First-principles data

We ran HSE06 hybrid DFT on the (111) surface of YbPb3 (Pm-3m) (11.1 Å film) and found that its work function φ is 3.59 eV. We ran DFT-LDA on HfZrPtAu (P4mm, tetragonal) and found that its V/N is 18.2 Å³ per atom. When the Au4Sn2Bi3(110) surface (C2/m, monoclinic) (thickness t = 7.9 Å) is calculated with MS-B86bl, the electronic density of states near the Fermi level (within about 0.2 eV) is 0.357 states/eV per atom. We ran r2SCAN meta-GGA on neutral Li at an interstitial site (Li_i) in SrBi2HfO6 (R3, rhombohedral) (simulation box of 30 atoms) and found that its maximum atomic displacement in the host lattice is 0.933 angstrom. When ordered W0.5Mo0.5Si (P4mm, tetragonal) is calculated with PET-OMat-S (machine-learned potential), the c44 is 195.5 GPa, the Voigt-Reuss-Hill Poisson ratio ν_VRH is 0.223, the longitudinal wave velocity of the polycrystalline aggregate is 6.598 km/s, the polycrystalline transverse sound velocity is 3.939 km/s and the θD from the mean sound velocity is 536.2 K. When the MgPtPdGe(110) surface (F-43m, cubic) (thickness t = 6.6 Å) is calculated with r2SCAN+rVV10 (remark: doubtful: it includes the strain energy of another functional's geometry), the surface energy γ is 1.11 J/m². We ran r2SCAN meta-GGA on a Zn-on-Ni substitution (Zn_Ni) in Ni4CuIn (F-43m, cubic) (1-in-16 replacement) (remark: not the ground state; doubtful) and found that its energy of substitution is -0.23 eV. We ran PET-OMat-S (machine-learned potential) on TiRhSi (Pnma, orthorhombic) and found that its modulus of rigidity (Hill average) is 82.47 GPa, its Hill-averaged Young's modulus is 214.8 GPa, its Voigt-Reuss-Hill Poisson ratio ν_VRH is 0.302, its longitudinal wave velocity of the polycrystalline aggregate is 6.544 km/s, its polycrystalline transverse sound velocity is 3.482 km/s and its θD from the mean sound velocity is 474.4 K. When a neutral Nb vacancy (V_Nb) in LaNbSi3 (P63/mmc, hexagonal) (simulation box of 30 atoms) is calculated with HISS+SOC, the electronic density of states near the Fermi level (within about 0.4 eV) is 0.316 states/eV per atom. When Sr2Ag2ZrS5 (C2/m) is calculated with HSE06 hybrid DFT, the calculated minimum direct band gap is 1.503 eV. We ran DFT-LDA on hafnium germanate (P4/nbm, tetragonal) and found that its calculated E_gap is 3.98 eV. We ran r2SCAN+D3(BJ) on a 2D slab of NbPtS2Se2 (Pm, monoclinic) (2 monolayers) and found that its electronic density of states near the Fermi level (within about 0.2 eV) is 0.527 states/eV per atom. We ran GGA-PBEsol on SrIrCoB2 (I-4m2, tetragonal) and found that its lowest q = 0 optical phonon frequency ν_opt (minus sign if imaginary) is 105.6 cm^-1. When an Al-on-Ge substitution (Al_Ge) in ordered Hf2Sn0.5Ge0.5 (P4/mcc, tetragonal) (with 25% aluminum) is calculated with r2SCAN meta-GGA, the electronic density of states near the Fermi level (within about 0.4 eV) is 0.478 states/eV per atom. When a neutral Al interstitial (Al_i) in ScPtAl (Pnma, orthorhombic) (simulation box of 24 atoms) is calculated with AM05, the electronic density of states near the Fermi level (within about 0.4 eV) is 0.526 states/eV per atom. When a Sb-on-Se substitution (Sb_Se) (site 1 of 4) in ordered In0.75Ga0.25Se (P-6m2, hexagonal) (1-in-24 replacement) is calculated with HSE06+D3(BJ), the calculated largest energy gap near the Fermi level is 0.486 eV, the calculated E_LUMO − E_HOMO is 0.034 eV and the highest spin moment of any atom is 0.227 μB. When RhPtAl2 (P4/mmm, tetragonal) is calculated with SCAN, the electronic density of states near the Fermi level (within about 0.4 eV) is 0.260 states/eV per atom. We ran r2SCAN meta-GGA on a Sb-on-P substitution (Sb_P) (6-fold site) in HfCr6P4 (P-6m2, hexagonal) (1-in-12 replacement) (remark: doubtful) and found that its lattice constant a is 7.128 angstrom, its c lattice constant is 3.421 angstrom, its average distance from the dopant site to its 6 nearest neighbors is 2.607 angstrom and its atomic volume change ΔΩ/Ω0 is 11.64 %. We ran PET-OMat-S (machine-learned potential) on CoMg3In (P4/mmm, tetragonal) and found that its ω_max(Γ) of the simulation cell is 382.0 cm^-1. When the (11-20) surface of CaMg6Y2 (P6/mmm) (13.5 Å film) is calculated with r2SCAN+rVV10, the work function φ is 3.80 eV. We ran GGA-PBEsol on a Tl-on-In substitution (Tl_In) in Sc3InC (R-3m, rhombohedral) (1-in-7 replacement) (remark: doubtful: the average over energy may be far from the value at the Fermi level itself, and can even change the other way) and found that its electronic density of states near the Fermi level (within about 0.4 eV) is 0.319 states/eV per atom. When Sc6MnAs2 (P-62m, hexagonal) is calculated with PET-OMat-S (machine-learned potential), the lowest q = 0 optical phonon frequency ν_opt (minus sign if imaginary) is 116.3 cm^-1. We ran GGA-PBEsol on BaPtO3 (P63mc) and found that its calculated density is 8.194 g/cm³, its mean nearest-neighbour distance is 2.165 angstrom, its lattice constant a is 5.651 angstrom, its c lattice constant is 5.575 angstrom and its average distance d_avg from Pt to the 6 nearest atoms is 2.029 angstrom. When a neutral Sb-on-Au antisite (Sb_Au) in AuSb (Fm-3m, cubic) (simulation box of 32 atoms) is calculated with v2-sregTM (remark: doubtful), the electronic density of states near the Fermi level (within about 0.4 eV) is 0.503 states/eV per atom.